Calculated properties

Calculations on V$_{2}$C [No. 164] with r²SCAN yield an intrinsic resistivity at 300 K of 24.2 μΩ-cm.
With PBEsol, we obtain for Sc$_{3}$SbTe$_{2}$ [No. 164] an intrinsic resistivity at 300 K of 39.5 μΩ-cm.
With r²SCAN, we obtain for In3SiO6 [R-3] an intrinsic resistivity at 300 K of 74.4 μΩ-cm.
Calculations on Ir$_{2}$AuBe$_{3}$ [No. 123] with r²SCAN yield an intrinsic resistivity at 300 K of 4.8 μΩ-cm.
Calculations on Y$_{4}$Al$_{2}$O [No. 139] with PBEsol yield an intrinsic resistivity at 300 K of 87.9 μΩ-cm.
Calculations on YZr$_{2}$N$_{3}$ [No. 139] with r²SCAN yield an intrinsic resistivity at 300 K of 22.6 μΩ-cm.
With r²SCAN, we obtain for SmRuGe [No. 129] an intrinsic resistivity at 300 K of 57.9 μΩ-cm.
With r²SCAN, we obtain for CaRhCu [No. 74] an intrinsic resistivity at 300 K of 30.5 μΩ-cm.